First-principles data

| Crystal | Space group | Functional | Result |
|---|---|---|---|
| Ca4ZnAl | P4/mmm | DFT (LDA) | formation enthalpy -0.18 eV per atom |
| Ru2RhCo | P2/m | DFT-r2SCAN | electron-phonon coupling constant λ 0.525; electronic mean free path ℓ at room temperature 5.216 nm |